Simulation summary

N4TaTi7 (space group P3m1) by MACE-MPA-0 (machine-learned potential) => polycrystalline shear modulus in the Voigt-Reuss-Hill approximation 69.94 GPa, aggregate Young's modulus Y (VRH) 186.7 GPa, second-order elastic constant C11 364.0 GPa, second-order elastic constant C12 98.94 GPa, second-order elastic constant C13 97.90 GPa, second-order elastic constant C33 380.8 GPa